Simulation summary

Q: What does MACE-MPA-0 (machine-learned potential) give for tetragonal intermetallic Y<sub>3</sub>PdZn<sub>2</sub> (P4/mmm, no. 123)?
A: The formation enthalpy is -0.55 eV/atom.

Task: estimate the OFR2 result for hexagonal Ba<sub>2</sub>Ga<sub>3</sub>Ge (barium gallium germanide) (P6/mmm, no. 191) (remark: doubtful: it includes the strain energy of another functional's geometry).
Answer: formation enthalpy -0.60 eV/atom

Task: estimate the MS1 result for Sr2Ta2O7 (Cmcm) (remark: doubtful: it includes the strain energy of another functional's geometry).
Answer: formation enthalpy -3.14 eV/atom

Task: estimate the AM05 result for In3Al2P3Sb2 (R3m) (remark: doubtful: it includes the strain energy of another functional's geometry).
Answer: formation enthalpy -0.16 eV/atom

Q: What does PET-OMAD-S (machine-learned potential) give for monoclinic Cd<sub>2</sub>Mg<sub>3</sub>ZnS<sub>6</sub> (cadmium magnesium zinc sulfide) (Pm, no. 6)?
A: The formation enthalpy is -1.05 eV/atom.

Q: What does DFT (PBEsol) give for rhombohedral In<sub>4</sub>AlN<sub>3</sub>P<sub>2</sub> (R3m, no. 160)?
A: The formation enthalpy is -0.08 eV/atom.

Task: estimate the hybrid DFT (HSE06) result for monoclinic intermetallic Zr<sub>2</sub>CoNi (P2<sub>1</sub>/m, no. 11) (remark: doubtful: it includes the strain energy of another functional's geometry).
Answer: formation enthalpy -0.25 eV/atom

Task: estimate the DFT (PBEsol) result for trigonal intermetallic Sr<sub>6</sub>NiPt (P312, no. 149).
Answer: formation enthalpy -0.24 eV/atom

Q: What does rVV10 give for a nanosheet of triclinic ZrSe<sub>2</sub>Br<sub>2</sub> (P-1, no. 2) (layer number N = 1)?
A: The formation enthalpy is -1.18 eV/atom.

Q: What does DFT-LDA give for cubic intermetallic WCr (Pm-3m, no. 221) (remark: doubtful: it includes the strain energy of another functional's geometry)?
A: The formation enthalpy is 0.06 eV/atom.

Task: estimate the rMS-RPBEl result for orthorhombic CaIr<sub>2</sub>B<sub>2</sub> (calcium iridium boride) (Fddd, no. 70) (remark: doubtful: it includes the strain energy of another functional's geometry).
Answer: formation enthalpy -0.60 eV/atom

Task: estimate the PET-MAD-S 1.6 (machine-learned potential) result for NaLiCaMgBr6 (R3).
Answer: formation enthalpy -2.00 eV/atom

Q: What does DFT (r2SCAN) give for orthorhombic intermetallic Ta<sub>3</sub>Ir<sub>5</sub> (Pbam, no. 55) (remark: doubtful)?
A: The formation enthalpy is -0.65 eV/atom.

Q: What does DFT (PBEsol) give for La5CS4 (I4/m)?
A: The formation enthalpy is -1.81 eV/atom.

Q: What does DFT (r2SCAN) give for Mg4Pt4ZnIn3 (P-43m)?
A: The formation enthalpy is -0.64 eV/atom.

Q: What does MACE-MPA-0 (machine-learned potential) give for ZrInSb2 (Amm2)?
A: The formation enthalpy is -0.31 eV/atom.